DFT results

The initial uptake of trimethylaluminium after the inhibitor acetic acid (100 Pa; a layer with a one-molecule gap in each cell wherever it stays) on bare Cu(111) versus amorphous SiO2 with 4.1 OH per nm² (precursor at 10 Pa) was studied in transition-state theory on rev-vdW-DF2//r2SCAN+rVV10 (no better than guessing on published processes) (remark: this method missed its lab check on sticking probabilities; first steps on ideal surfaces, not a film's selectivity; one patch of a glass that a learned potential made; the slab has a lower form; this approach missed its lab check on selectivity; uptake on Cu(111) is rough; uptake on SiO2 may be too low), where its log10 of the uptake rate ratio of Cu(111) to SiO₂ at 150 °C equals -1.9.